DFT results

We ran HSE06@PBE on a 2D sheet of Se2SnZn (+2.4% equibiaxial in-plane strain) and found that its calculated band gap is 1.6 eV.

We ran HISS on cubic Co2FeZn [Fm-3m, No. 225] and found that its calculated band gap is 0.0 eV.

We ran HSE on Cd2TaN3 [C2/m] (+1.6% uniaxial strain along [100]) and found that its calculated band gap is 2.2 eV.

We ran DD-r2SCANH on AsGaCl6 [R-3] and found that its calculated band gap is 3.3 eV.